DFT results

crystal	symmetry	system	theory	remark	result	measured
Zr8O3N9	R-3	(40-41) surface	r²SCAN	-	surface energy 1.07 J/m2	-
BeN2Sn	Pna21	-	r2SCAN+rVV10	-	density 5.95 g/cm³; energy above competing phases 12 meV/atom; cohesive energy 4.76 eV/atom	-
MnO7V2	Cc	-	r2SCAN+U	-	density 3.21 g/cm³; energy above competing phases 32 meV/atom	-
CaCl6Cs2Zn	Fm-3m	-	a fit to the RPA's screening (on r2SCAN's bands)	-	inverse range of the screening 1.29 Å⁻¹	-
CrMg2N4SZn2	C2	-	r²SCAN	-	density 4.09 g/cm³; energy above competing phases 90 meV/atom; cohesive energy 3.84 eV/atom	-
SrO	R-3m	-	r²SCAN	-	formation energy -2.91 eV/atom	SrO (NaCl type, Fm-3m): formation enthalpy -592 kJ/mol (298 K)
Ba4O6Sn	R-3c	-	r²SCAN	-	magnetic moment 0.00 μB/atom	-
BaCuNd2O5(100)	P4/mbm	-	r²SCAN	-	surface energy 1.31 J/m2	-
Ca4GeO8Si	P21/m	-	G₀W₀@r2SCAN	-	calculated band gap by G0W0 6.78 eV	-
Nb3MoN6	P21/m	-	r²SCAN	-	calculated band gap 0.00 eV	-
FePRu(10-10)	P-62m	-	r²SCAN	-	work function 4.68 eV	-
Ni2Pt3	R-3m	-	r²SCAN	-	formation energy -0.13 eV/atom	-
Hg2SiTe4	I-4	-	r2SCAN+rVV10	-	magnetic moment 0.00 μB/atom	-
O24Pb4Pt3Sn5	P2	-	HSEsol	-	calculated least direct gap 1.97 eV; calculated band gap with spin-orbit coupling 1.83 eV; density 9.20 g/cm³; energy above competing phases 31 meV/atom	-
Bi7ILa7O32Pm	P1	no spin	r²SCAN	4f levels left out	calculated band gap 0.78 eV	-
NbO5Ta	Cm	-	perturbation theory for the dielectric response (r2SCAN)	-	electronic permittivity behind the polarons 4.73	-
trirutile-type LiMoNbO6(001)	-	-	r2SCAN+rVV10	-	semilocal ionisation energy 6.47 eV; semilocal electron affinity 4.01 eV	-
HfN5O4TaZn7	Cc	-	r²SCAN	-	density 7.00 g/cm³; energy above competing phases 55 meV/atom; cohesive energy 4.51 eV/atom	-
Ga5In3O20Zn8	P63/mmc	-	DD-RSH-CAM with spin-orbit coupling	-	calculated band gap 4.46 eV	-
C5Cr7	C2/m	-	r²SCAN	-	volume 9.2 Å³/atom	-
InMg7MoSb16Sn7	P1	-	r2SCAN+rVV10	-	shear modulus 15 GPa; Young's modulus 41 GPa	-
TlSnNb2S4	P-3m1	-	r2SCAN+rVV10	-	formation energy -0.98 eV/atom	-
CuNb5Sn4	P4/mmm	-	r2SCAN+rVV10	-	density 8.47 g/cm³; energy above competing phases 290 meV/atom; cohesive energy 5.10 eV/atom; states at Fermi level 0.75 per eV per atom	-
Ag2CaEu2	R-3	-	r²SCAN	-	calculated band gap 0.00 eV	-
FLaTe	P63/mmc	-	HSE	-	calculated band gap 1.62 eV	-
BaAc7Sb5Te2Se	Pmmm	-	r2SCAN+rVV10	-	formation energy -1.71 eV/atom	-
strontium carbide-II	-	-	HSE	-	calculated least direct gap 3.75 eV; calculated band gap with spin-orbit coupling 3.41 eV	-
Ga5InPt6(11-20)	P-62m	slab: large	r²SCAN	-	adsorption energy of H by r2SCAN -0.37 eV	-
CaLu2O4	Pnma	-	r²SCAN	-	bulk modulus 127 GPa	-
Ba3O16Ru4	P-4	-	r²SCAN	the magnetic order is undecided	magnetic moment 0.26 μB/atom	-
Mg2O3Zn	Fddd	-	r2SCAN+rVV10	-	magnetic moment 0.00 μB/atom	-
AsCaGaO4Sr2Zn	P4/nmm	-	r²SCAN	-	calculated band gap 0.79 eV	-